DFT results

crystal  symmetry  system  method  result
Rb2PdF4  P4/mmm  -  r2SCAN  ρ 4.02 g/cm3; energy relative to the most stable decomposition products -19 meV atom⁻¹; cohesive energy Ec 3.68 eV atom⁻¹
BiAuS2  P3_121  -  r2SCAN+D4  ρ 7.88 g/cm3; energy relative to the most stable decomposition products 46 meV atom⁻¹
FeF3  Pnma  element: Fe  PBEsol+U+V (U and V by linear response)  maximum atomic moment m_max within PBEsol+U+V 3.98 μ_B
Rh2HfSn  Fm-3m  -  PBE  total magnetic moment per atom 0.00 μB per atom
CsIrS2  R3m  -  r2SCAN  r2SCAN electronic dielectric constant 8.11
Sr5AuBi3  P63/mcm  -  r2SCAN  ρ 6.61 g/cm3; energy relative to the most stable decomposition products -46 meV atom⁻¹; cohesive energy Ec 3.23 eV atom⁻¹; density of states at the Fermi level 0.04 per eV per atom
RaMgAcTaO6  R-3m  -  r2SCAN  total magnetic moment per atom 0.00 μB per atom
Mg6Sn2Si  Immm  -  r2SCAN  total magnetic moment per atom 0.00 μB per atom
Pd4Se  P-42_1c  -  r2SCAN  bulk modulus B 149 GPa
Rb3VO4  I-42m  -  r2SCAN  cell volume per atom 21.0 Å^3/atom
Cs2PtXe  Fm-3m  -  r2SCAN+rVV10  rigidity modulus 6 GPa; tensile modulus 16 GPa
LiPdAl2  Fm-3m  -  PBE  bulk modulus B 105 GPa